Calculated properties

Calculations on GeSi4C [Imm2] (on the lattice of SnSi4C) with DFT-HSE06 (remark: doubtful) yield a computed Eg (direct) of 0.290 eV.